DFT-PBEsol run on ordered Sr0.5Ca0.5O (P4/mmm) (remark: without LO-TO splitting) finished: top zone-centre optical mode = 377 cm^-1
HISS run on ordered Sn0.25Ge0.125Si0.625 (P-42m) (remark: doubtful) finished: electron effective mass = 0.15 m_0
DFT-r2SCAN run on Zn3IrSn8 (Pm-3m) finished: density = 7.737 g/cc, mean nearest-neighbor separation = 2.813 Å, lattice constant a = 6.598 Å, mean distance between the iridium site and the 8 closest atoms = 2.791 Å
DFT-r2SCAN run on FrK2I2Br (Cm), on the lattice of FrRb2I2Br finished: mean nearest-neighbor separation = 3.613 Å, mean distance between the potassium site and the 6 closest atoms = 3.608 Å
optPBE-vdW run on ordered Ti0.75Zr0.25Ru (Pmmm) finished: E_form = -0.71 eV atom⁻¹
DFT-HSE06 run on CaCu2In (Fm-3m) (remark: doubtful: it includes the strain energy of another functional's geometry) finished: E_form = -0.16 eV atom⁻¹
DFT-r2SCAN run on Li2MgZnH6 (R3), at 6 GPa finished: volumetric change = -10.26 %
DFT-PBEsol run on MoCu3Al2 (P4/mmm) finished: minimum optical phonon frequency ω_min at the Γ point (imaginary modes negative) = 112.2 cm^-1
DFT-r2SCAN run on Cu3Au-type MnPt3, +1% biaxial strain in the (111) plane finished: density of electronic states g(E) within roughly 0.2 eV on either side of the Fermi level = 0.718 states/eV per atom, average Fermi velocity = 4.700 10⁵ m/s, degree of spin polarisation around E_F = 19.73 %, maximum site-projected spin moment = 4.149 Bohr magnetons, E_strained − E_unstrained = 3.808 meV atom⁻¹, average in-plane normal stress (+ tensile, − compressive) = 3.915 GPa [expt.: unstrained MnPt3 (Cu3Au type, Pm-3m): ordered moment 3.64 μB (for Mn, ordered state)]
optB86b-vdW run on L12 PtPd3, -2% biaxial strain in the (001) plane finished: minimum optical phonon frequency ω_min at the Γ point (imaginary modes negative) = 130.2 cm^-1
DFT-HSE06 run on YCoAl2 (Cmcm), on the lattice of YPdAl2 finished: calculated electronic band gap = 0.00 eV
vdW-DF3-opt1 run on LaBi2O4Br (P4/mmm), +1.6% uniaxial strain along [100], other dimensions held finished: E_strained − E_unstrained = 2.187 meV atom⁻¹, uniaxial stress σ (positive in tension) = 2.420 GPa
r2SCAN+SOC run on V2Au (C2/m) finished: density of electronic states g(E) within roughly 0.2 eV on either side of the Fermi level = 0.941 states/eV per atom
DFT-HSE06 run on Be3MgSeTe3 (R3m) finished: calculated minimum vertical band gap = 2.437 eV
DFT-HSE06 run on CaYIr2Al (C2) finished: density of electronic states g(E) within roughly 0.4 eV on either side of the Fermi level = 0.370 states/eV per atom
HISS run on Cs2HgSiSe4 (I-42m) finished: C33 = 85.98 GPa, C44 = 4.13 GPa, Poisson's ratio (Voigt–Reuss–Hill average) = 0.320, longitudinal sound speed in the polycrystalline material = 2.522 km/s, v_t (polycrystal) = 1.298 km/s, Debye temperature derived from elastic moduli = 135.7 K